- tetragonal Y5AuSe4 (I4/m): HSE06 calculated Eg (with SOC) 0.00 eV
- tetragonal La2NiIr4Sn3 (P-4m2): r2SCAN calculated Eg (with SOC) 0.00 eV
- orthorhombic TaNb2Pt3 (Pmma): r2SCAN calculated Eg (with SOC) 0.00 eV
- cubic Sc7Sb (Fm-3m): r2SCAN calculated Eg (with SOC) 0.00 eV
- orthorhombic ordered W0.5Mo0.5 (Cmme): r2SCAN calculated Eg (with SOC) 0.00 eV
- Ca7Tl2PbN2 (Cmmm): r2SCAN calculated Eg (with SOC) 0.00 eV
- rhombohedral MgSn3Se4 (R-3m): HSE06 calculated Eg (with SOC) 0.00 eV
- Li2CuUS4 (P2/m): r2SCAN calculated Eg (with SOC) 0.00 eV
- PtGe2 (P21/c): r2SCAN calculated Eg (with SOC) 0.00 eV [measured: PtGe2 (Pnnm): band gap = 0 eV (metallic, no gap)]
- Mg2AuIn8 (P4/mmm): r2SCAN calculated Eg (with SOC) 0.00 eV
- monoclinic InIr3Te5 (P2/m): r2SCAN calculated Eg (with SOC) 0.00 eV
- tetragonal Sr2RhIr3Ge4 (P-4m2): r2SCAN calculated Eg (with SOC) 0.00 eV
- tetragonal MgCoSb (P4/nmm): r2SCAN calculated Eg (with SOC) 0.00 eV
- La12Co6Sn (Im-3): r2SCAN calculated Eg (with SOC) 0.00 eV
- orthorhombic Sc3Au2Sn (Cmmm): r2SCAN calculated Eg (with SOC) 0.00 eV
- rhombohedral Co3PdSb12 (R-3): r2SCAN calculated Eg (with SOC) 0.00 eV